Crystal  Symmetry  Theory  Result
Cu2GeSe4Sr  I-42m, No. 121  the study of doping limits (r2SCAN, against HSE06's band edges)  n-type Fermi-level pinning position below the conduction band edge 1.20 eV
Rb2S8Sn2Zn3  C222, No. 21  the study of doping limits (r2SCAN, against HSE06's band edges)  n-type Fermi-level pinning position below the conduction band edge 0.92 eV; Fermi-level limit for hole doping, measured upward from the top of the valence band 0.94 eV; doping limit (lesser of n-type and p-type) 0.92 eV
CdO6Sb2  P2, No. 3  the study of doping limits (r2SCAN+rVV10, against HSE06's band edges)  n-type Fermi-level pinning position below the conduction band edge -0.69 eV; Fermi-level limit for hole doping, measured upward from the top of the valence band 2.02 eV
Ac6I6O5  Pmm2, No. 25  the study of doping limits (r2SCAN+rVV10, against HSE06's band edges)  n-type Fermi-level pinning position below the conduction band edge -0.42 eV